a-SiO2 functionalized with OH at 4.1 groups/nm², surface O atom (bonded to Si, and to Zr of the adsorbate; accepting an H bond from O; 0.2 Å below the adsorbate-free surface's top heavy atom) beside reacted ZrCp(NMe2)3 (turned into C11H24N3Zr (with H from the slab, on O)), coverage 0.69 per nm² | r2SCAN+rVV10 (remark: one small patch, and a learned potential made the glass; the surface is metastable, as it has a lower form; other products may be lower) | interatomic distance between bonded O and Si atoms: 1.60 Å | substrate–adsorbate bond distance d(O–Zr): 2.15 Å | H···A distance as acceptor A in O–H···A: 1.76 Å